{"formula": "NiPtSi2", "sg": "Pmc2_1", "case": "(010) biaxial strain, ε = +2.4%", "xc": "GGA-PBE", "volume per atom [Å^3/atom]": 14.2}
{"formula": "Mo3TiN4", "sg": "P2/m", "xc": "MACE-MPA-0 (machine-learned potential)", "volume per atom [Å^3/atom]": 10.0}
{"formula": "BiCuO2", "sg": "Immm", "case": "(010) biaxial strain, ε = -1.5%", "xc": "LAK", "volume per atom [Å^3/atom]": 17.0}
{"formula": "Ag5Au3Sb4", "sg": "Pmm2", "xc": "DFT-LDA", "volume per atom [Å^3/atom]": 19.4}